Formula  Space group  System  Theory  Result
Zr₂TiO₆  P4₂/mnm, no. 136  Sc substitutional on Zr (Sc(Zr))  the study of a defect (r2SCAN, against HSE06's band edges, with one trapped carrier's self-interaction removed)  defect formation energy E_f (E_F at midgap, most favorable chemical potentials) -0.15 eV
Sr₅Sb₂O₂  Ima2, no. 46  C substitutional on Sb (C(Sb))  the study of a defect (r2SCAN+rVV10, against HSE06's band edges)  defect formation energy E_f (E_F at midgap, most favorable chemical potentials) 2.65 eV; formation energy of the defect on its preferred site (Fermi level at midgap, most favourable chemical potentials) 2.65 eV
Sc₃IrO₆  R-3, no. 148  F at an interstitial site (Fᵢ)  the study of a defect (r2SCAN, against HSE06's band edges, with one trapped carrier's self-interaction removed)  defect formation energy E_f (E_F at midgap, most favorable chemical potentials) 0.55 eV; energy to form the interstitial from its elemental reservoir at a mid-gap Fermi level -2.75 eV; formation energy of the defect on its preferred site (Fermi level at midgap, most favourable chemical potentials) 0.55 eV
Zn₃BeS₄  R3m, no. 160  F at an interstitial site (Fᵢ)  the study of a defect (r2SCAN, against HSE06's band edges, with one trapped carrier's self-interaction removed)  defect formation energy E_f (E_F at midgap, most favorable chemical potentials) 1.09 eV; energy to form the interstitial from its elemental reservoir at a mid-gap Fermi level -2.94 eV
cadmium metaarsenate  P-31m, no. 162  Ge substitutional on As (Ge(As))  the study of a defect (r2SCAN+rVV10, against HSE06's band edges, with one trapped carrier's self-interaction removed)  defect formation energy E_f (E_F at midgap, most favorable chemical potentials) 1.16 eV
pyrochlore Sc2Si2O7  Fd-3m  interstitial C  the study of a defect (r2SCAN, against HSE06's band edges)  defect formation energy E_f (E_F at midgap, most favorable chemical potentials) 6.53 eV; energy to form the interstitial from its elemental reservoir at a mid-gap Fermi level 6.53 eV
Cu₂ZnGeTe₄  I-4, no. 82  F at an interstitial site (Fᵢ)  the study of a defect (r2SCAN, against HSE06's band edges)  defect formation energy E_f (E_F at midgap, most favorable chemical potentials) 1.22 eV; energy to form the interstitial from its elemental reservoir at a mid-gap Fermi level -2.12 eV
wurtzite cadmium telluride  -  Bi substitutional on Te (Bi(Te))  the study of a defect (r2SCAN+rVV10, against HSE06's band edges, with one trapped carrier's self-interaction removed)  defect formation energy E_f (E_F at midgap, most favorable chemical potentials) 0.96 eV
β-silicon triboride  -  Ni substitutional on B (Ni(B))  the study of a defect (r2SCAN, against HSE06's band edges)  defect formation energy E_f (E_F at midgap, most favorable chemical potentials) 3.27 eV
BeZnSn2As4  I-4  N on As's site  the study of a defect (r2SCAN, against HSE06's band edges)  defect formation energy E_f (E_F at midgap, most favorable chemical potentials) 2.89 eV; formation energy of the defect on its preferred site (Fermi level at midgap, most favourable chemical potentials) 2.89 eV
Rb₃InBi₂  Ibam, no. 72  H at an interstitial site (Hᵢ)  the study of a defect (r2SCAN+rVV10, against HSE06's band edges)  defect formation energy E_f (E_F at midgap, most favorable chemical potentials) 1.10 eV
ZnHfN₂  P3m1, no. 156  C substitutional on N (C(N))  the study of a defect (r2SCAN+rVV10, against HSE06's band edges)  defect formation energy E_f (E_F at midgap, most favorable chemical potentials) 1.70 eV
InGa₇Sb₈  F-43m, no. 216  O at an interstitial site (Oᵢ)  the study of a defect (r2SCAN+rVV10, against HSE06's band edges)  defect formation energy E_f (E_F at midgap, most favorable chemical potentials) 1.73 eV; energy to form the interstitial from its elemental reservoir at a mid-gap Fermi level -1.58 eV
orthorhombic silicon diselenide  -  F substitutional on Se (F(Se))  the study of a defect (r2SCAN+rVV10, against HSE06's band edges)  defect formation energy E_f (E_F at midgap, most favorable chemical potentials) 1.72 eV
SrCa₂O₃  P-3m1, no. 164  N substitutional on O (N(O))  the study of a defect (r2SCAN, against HSE06's band edges)  defect formation energy E_f (E_F at midgap, most favorable chemical potentials) 1.11 eV
Be2SnSiP4  I-4  interstitial Mg  the study of a defect (r2SCAN, against HSE06's band edges)  defect formation energy E_f (E_F at midgap, most favorable chemical potentials) 2.94 eV; energy to form the interstitial from its elemental reservoir at a mid-gap Fermi level 1.79 eV